Compound; Symmetry; System; Method; ⁶⁷Zn electric quadrupole coupling e²qQ/h [MHz]; Voronoi spin population of the atom [electrons]
InGaZnO₄; P2/m; Zn_Ga, Ga and Zn ordered in rows, charge 0, spin 1/2, about Cs symmetry, nucleus: Zn with 5 O at 1.96 to 2.17 Å, 2.07 Å from the atom with the most spin, mean of 2 alike; r2SCAN on HSE06 geometries; 15.2; 0.010